First-principles data

Task: estimate the r²SCAN result for the Ag-Sn-Bi-Pb compound Ag12Sn2BiPb in I4/mmm, No. 139.
Answer: calculated Eg 0.00 eV

As measured, MnAu2 (I4/mmm) has a saturation moment per atom of 1.16 μB (in a saturating field, field-induced ferromagnetic state, above 20 kOe).
Task: estimate the GGA-PBEsol result for the Mn-Au compound MnAu2 in C2/m, No. 12.
Answer: net magnetization 0.00 μ_B/atom

Task: estimate the GGA-PBEsol result for Ti2Ag in I4/mmm.
Answer: average volume per atom 16.6 Å³/atom

Task: estimate the TM result for the Ba-Cu-Ga compound BaCu2Ga in R-3m, No. 166.
Answer: calculated Eg 0.00 eV

Q: What does MACE-MPA-0 (machine-learned potential) give for the Mg-Ir-Ni-In compound Mg4IrNiIn2 in P-6m2, No. 187 (remark: without LO-TO splitting)?
A: The highest Γ-point phonon frequency is 277 cm^-1.

Q: What does r²SCAN give for SnGe (tin germanide) in C2/m, No. 12 (-0.8% biaxial strain parallel to (001))?
A: The largest Sn–ligand distance in the first coordination shell is 2.831 Å and the out-of-plane strain ε⊥ for the (001) orientation is 0.537 %.

Q: What does OFR2 give for the Hf-Sn compound Hf2Sn in I4/mcm, No. 140?
A: The calculated Eg is 0.00 eV.

Q: What does GW (G0W0 from r2SCAN) give for InAl4N2P3 in R3m, No. 160?
A: The calculated direct band gap is 0.916 eV.